Formula; Symmetry; Case; Method; Remark; Result
Ti2Ru3Ga; P-3m1; -; DFT-r2SCAN; -; "lattice constant a 4.304 Å; lattice constant c 10.52 Å"
monoclinic Cr3Ca2O8; C2/m, no. 12; -; DFT-PBEsol; -; "lattice constant a 10.90 Å; lattice constant b 5.901 Å; lattice constant c 4.943 Å; density 4.055 g/cm³; mean distance to the nearest neighbour 1.936 Å; β of the conventional cell 110.3 °"
orthorhombic BaBF5; Pmn2_1, no. 31; Al substitutional on B, 1 in 4; PBEsol0; -; "theoretical widest gap near the Fermi level 10.02 eV; theoretical gap between filled and empty levels 10.02 eV"
triclinic VTi2Ta3C6; P-1, no. 2; W substitutional on Ta (site 2 of 2), 1 in 6; r²SCAN+rVV10+SOC; doubtful: it includes the strain energy of another functional's geometry; substitution energy 1.6 eV
HfVSnS6; Cm; sheet, 1 layer; r²SCAN+D3(BJ); -; largest spin moment on one atom 1.106 μB
AgSn4Sb5; I4/mmm; -; DFT-PBEsol; -; density of states within about 0.4 eV of the Fermi level 0.498 states/eV per atom
stannite CdCu2SiTe4; -; Hf substitutional on Cd, 1 in 4; DFT-r2SCAN; doubtful; "net spin moment of the cell 0.155 μB; largest spin moment on one atom 0.093 μB"
GaGeO3; P-31m; -; DFT-r2SCAN; -; volume 13 Å³ per atom
tetragonal SrRbCl2Br; P4/mbm, no. 127; -; DFT-PBEsol; -; theoretical smallest direct gap 4.606 eV
tetragonal RhCa2; I4/mcm, no. 140; (100) surface, 10.4 Å film; TM; -; density of states within about 0.2 eV of the Fermi level 0.558 states/eV per atom
tetragonal AgMg2Ca3; P4/mmm, no. 123; (110) surface, 5.2 Å film; DFT-r2SCAN; -; surface energy 0.6 J/m²
rhombohedral NiPtF2; R-3m, no. 166; (11-20) surface, 4.2 Å film; DFT-HSE06; -; "density of states within about 0.2 eV of the Fermi level 0.118 states/eV per atom; largest spin moment on one atom 1.780 μB"